{"formula": "Sn₂La", "sg": "#227", "case": "cell parameters taken from LaIn₂", "xc": "r²SCAN+SOC", "electronic density of states near the Fermi level (within about 0.2 eV) [states/eV per atom]": 0.710}
{"formula": "CsCl-type ruthenium monoaluminide", "case": "+4.5% [001]/[110] shear strain", "xc": "TM", "electronic density of states near the Fermi level (within about 0.2 eV) [states/eV per atom]": 0.784, "average Fermi velocity [10⁵ m/s]": 5.552, "strain energy [meV atom⁻¹]": 11.74, "shear stress [GPa]": 6.359}